First-principles data

r2SCAN run on ZrMnSn (P4/nmm) finished: net moment = 1.18 μB per atom
r2SCAN run on CsTa(PO4)2 (R-3) finished: net moment = 0.00 μB per atom